Simulation summary

According to transition-state theory on rev-vdW-DF2//r²SCAN+rVV10, tricarbonyl(2,3-dimethylbutadiene)ruthenium adsorbed on a full inhibitor layer of acetylacetone (enol) (bound by Hacac + NH2* → C5H7O2* + NH3; 3.4 per nm²) on NH<sub>2</sub>/NH-terminated amorphous Si<sub>3</sub>N<sub>4</sub> (4.3 NH<sub>2</sub>/nm², 4.3 NH/nm²) (1.16 nm² supercell, gas pressure 10 Pa) (remark: not checked against measurements; one patch of a glass that a learned potential made; the slab has a lower form; with estimated vibrations) has a log10 of the equilibrium fractional coverage by the intact molecule, ignoring reactions (250 °C) of -10.3.
According to PBEsol on r²SCAN geometries, Mo on Ti's site in amorphous TiB2 (mean over sites) (remark: not checked against measurements; a learned potential made the glass; some hops differ from the host atom's; sites were chosen for an easy hop of the host's atom) has a binding energy to a neighbouring Ti vacancy (positive if they attract) of 0.03 eV and an activation energy of the vacancy hop relative to Ti's own (barrier difference less binding) of 0.67 eV.
At the optB88-vdW//rev-vdW-DF2 level, the reaction RuO(Cp)* → Ru(Cp)* + O* on Ru(10-11) (remark: this method puts whole depositions too far uphill) shows a reaction energy (each species adsorbed separately) of -0.54 eV.
According to RPBE on rescaled r²SCAN geometries, a free-standing 1.1 nm thick (100) film of Mo (Im-3m) (7 atomic layers, with 10.1 F atoms/nm² adsorbed in an ordered layer on the top face, 300 K, current along [011]) (remark: not checked against measurements) has a ballistic conductance per width of 11.7 G₀/nm, a ballistic conductance per cross-sectional area of 0.818 ×10¹⁵ S/m², a ratio to the bulk's ballistic conductance per area of 0.700 and a ratio to the bulk's conductivity (at the same constant relaxation time) of 0.349.
At the HSE06 on r²SCAN geometries level, an H atom (neighbours In at 1.87 Å (which has 5 O), Ga at 1.87 Å (4 O); nearest O at 2.49 and 2.68 Å) at interstitial H (charge -1; as H on metal; nearest metals Ga at 1.9 Å, In at 1.9 Å, Ga at 3.2 Å, Ga at 3.2 Å and Ga at 3.4 Å) in amorphous InGaZnO4 (remark: such values missed their lab check, which had only other elements; a learned potential made the glass; usually not the lowest form at this charge; includes a lasting rearrangement of the glass) shows a quadrupole coupling C_Q of ²H of 0.054 MHz and a field-gradient asymmetry η of 0.23.
According to r²SCAN+rVV10//rev-vdW-DF2, CH<sub>3</sub>I on Al/Ni-terminated NiAl(110) (remark: the same calculation in rev-vdW-DF2 missed its lab check on binding energies) has a harmonic free energy of adsorption at 10 Pa (200 °C) of 0.51 eV, a harmonic free energy of adsorption at 10 Pa (300 °C) of 0.72 eV and a harmonic free energy of adsorption at 10 Pa (400 °C) of 0.93 eV.
At the rev-vdW-DF2//r²SCAN+rVV10 level, atomic Cl adsorbed on Ge(100)-(2×1), with one Cl on each dimer atom (surface concentration 0.78E14 cm-2) (remark: not checked against measurements; a self-trapped state could be lower; the gap nearly closes, so it's sensitive to the cell and method; a bond of the surface opens) shows an adsorption energy (negative if bound) of -1.80 eV and an adsorption energy (against half a free Cl2 molecule) of -0.39 eV.
At the DFT-LDA level, rutile TiO2 with 2 Sc for Ti and 1 O vacancy in 8 formula units (lowest arrangement found, (101) film clamped to the lattice of MoO2, space group P1, the ideal rutile cell's axes) (remark: the same calculation in r2SCAN+rVV10 missed its lab check; r2SCAN+rVV10 missed a lab check of how strain shifts anatase's soft mode; undoped rutile TiO2 comes out much too soft) shows a soft-mode frequency along a of 200 cm-1, a soft-mode frequency along b of 200 cm-1, a soft-mode frequency along c of 266 cm-1, a soft-mode share of the ionic permittivity along a of 0.17, a soft-mode share of the ionic permittivity along b of 0.11 and a soft-mode share of the ionic permittivity along c of 0.22.
At the HSE06-D3(BJ)//r²SCAN+rVV10 level, the etch step (*Si)SiF3 + HF(g) + HF(g) → *SiH + HF(g) + SiF4(g) (HF breaking the last Si-Si back bond, with a second HF as the proton's relay; once the site has reacted with 2 HF) on hydrogen-terminated silicon (110) with one Si-H bond per top-layer atom (cell area 1.25 nm²) (remark: its k-points omit Γ, so the gap may be too wide) shows a calculated gap of the thin slab with its surface states (before the step) of 2.50 eV, a highest occupied level of the slab (before the step, relative to vacuum) of -5.80 eV and a lowest unoccupied level of the slab (before the step, relative to vacuum) of -3.30 eV.
According to r²SCAN+rVV10, the etch step CH2F2(g) → CH2F (on 1 Hf and 1 O) + F (on 1 Hf) (CH2F2 breaking its C-F bond) on bare m-HfO<sub>2</sub>(-111) surface (1.31 nm² supercell) has a zero-point correction to the activation barrier (from the adsorbed state) of -0.06 eV, a zero-point correction to the transition-state energy (relative to the separated reactants) of 0.00 eV, a zero-point correction to the adsorption energy before reaction of 0.05 eV and a zero-point correction to the reaction energy (from the separated reactants to the product) of 0.02 eV.
According to r2SCAN meta-GGA, Si at the fcc Ir Σ5 (310)[001] symmetric tilt GB (one segregated atom for every 0.94 nm² of boundary) (remark: only its sign was checked against measurements) has a Rice-Wang change in the work of separation per solute atom (negative if embrittling) (solute at its most stable site on either fracture surface) of -1.16 eV and a change in the work of separation per area (solute at its most stable site on either fracture surface) of -0.20 J/m².
At the r2SCAN meta-GGA level, HfO<sub>2</sub> in the polar orthorhombic Pca2_1 structure with Gd replacing 3.12% and Sc replacing 3.12% of the cations, charge-balanced by vacancies on 1.56% of the O sites (zero stress, one Hf<sub>30</sub>GdScO<sub>63</sub> special quasirandom structure (SQS)) (remark: not checked against measurements) shows a mean optical permittivity of 4.66.